First-principles data

[LDA] SrCaSn2O6 (space group P4/mmm) (remark: doubtful: it includes the strain energy of another functional's geometry): formation energy per atom = -2.55 eV atom⁻¹
[PBE] MnCoNi₆ (space group Pmm2): formation energy per atom = -0.04 eV atom⁻¹
[PBE] NiPt6Ga (space group P4/mmm) (remark: doubtful: it includes the strain energy of another functional's geometry): formation energy per atom = -0.19 eV atom⁻¹
[r²SCAN] ordered Mg₀.₅Zn₀.₅O (space group R3̄m): formation energy per atom = -2.30 eV atom⁻¹